{"formula": "Sc5S6", "sg": "C2/m", "case": "(010) surface, 10.9 Å film", "xc": "r2SCAN", "mean distance to the closest neighbouring atom [Å]": 2.530, "separation of the film's two opposite outermost atomic planes [Å]": 9.445, "shortest nearest-neighbor distance [Å]": 2.462}
{"formula": "(100) DyCuSb2 surface", "sg": "P4/nmm, #129", "case": "4.3 Å thick", "xc": "PBEsol", "mean distance to the closest neighbouring atom [Å]": 2.719, "separation of the film's two opposite outermost atomic planes [Å]": 3.179, "shortest nearest-neighbor distance [Å]": 2.574}
{"formula": "(10-10) Y3RuAl3Sn2 surface", "sg": "P-62m, #189", "case": "6.2 Å thick", "xc": "r2SCAN", "mean distance to the closest neighbouring atom [Å]": 2.779, "separation of the film's two opposite outermost atomic planes [Å]": 4.789, "shortest nearest-neighbor distance [Å]": 2.586}
{"formula": "(110) Y3Zn2Ga surface", "sg": "P4/mmm, #123", "case": "5.0 Å thick", "xc": "r2SCAN", "mean distance to the closest neighbouring atom [Å]": 2.959, "separation of the film's two opposite outermost atomic planes [Å]": 2.766, "shortest nearest-neighbor distance [Å]": 2.920}
{"formula": "(101) Ru2CoAl3 surface", "sg": "P4/mmm, #123", "case": "11.1 Å thick", "xc": "PBEsol", "mean distance to the closest neighbouring atom [Å]": 2.477, "separation of the film's two opposite outermost atomic planes [Å]": 9.899, "shortest nearest-neighbor distance [Å]": 2.381}
{"formula": "Ga2Te5", "sg": "I4/m", "case": "(101) surface, 5.1 Å film", "xc": "HSE06", "mean distance to the closest neighbouring atom [Å]": 2.677, "separation of the film's two opposite outermost atomic planes [Å]": 3.580, "shortest nearest-neighbor distance [Å]": 2.612}
{"formula": "(010) BaPbHgO2Br2 surface", "sg": "Cm, #8", "case": "4.1 Å thick", "xc": "HSE06", "mean distance to the closest neighbouring atom [Å]": 2.386, "separation of the film's two opposite outermost atomic planes [Å]": 2.985, "shortest nearest-neighbor distance [Å]": 1.970}
{"formula": "CaLaPTe", "sg": "R3m", "case": "(11-20) surface, 6.5 Å film", "xc": "HSE06", "mean distance to the closest neighbouring atom [Å]": 2.901, "separation of the film's two opposite outermost atomic planes [Å]": 4.756, "shortest nearest-neighbor distance [Å]": 2.680}
{"formula": "GeSiC", "sg": "I-4m2", "case": "(100) surface, 10.0 Å film", "xc": "r2SCAN", "mean distance to the closest neighbouring atom [Å]": 1.979, "separation of the film's two opposite outermost atomic planes [Å]": 9.621, "shortest nearest-neighbor distance [Å]": 1.828}
{"formula": "(11-20) Zr2GaN surface", "sg": "R3m, #160", "case": "9.7 Å thick", "xc": "r2SCAN", "mean distance to the closest neighbouring atom [Å]": 2.304, "separation of the film's two opposite outermost atomic planes [Å]": 8.096, "shortest nearest-neighbor distance [Å]": 2.088}
{"formula": "(001) Pb2RuBiO6 surface", "sg": "P21/c, #14", "case": "4.2 Å thick", "xc": "HSE06", "remark": "not the ground state", "mean distance to the closest neighbouring atom [Å]": 2.005, "separation of the film's two opposite outermost atomic planes [Å]": 3.510, "shortest nearest-neighbor distance [Å]": 1.720}
{"formula": "(100) Cd2HgS2Te surface", "sg": "I-4m2, #119", "case": "8.6 Å thick", "xc": "HSE06", "mean distance to the closest neighbouring atom [Å]": 2.553, "separation of the film's two opposite outermost atomic planes [Å]": 7.090, "shortest nearest-neighbor distance [Å]": 2.485}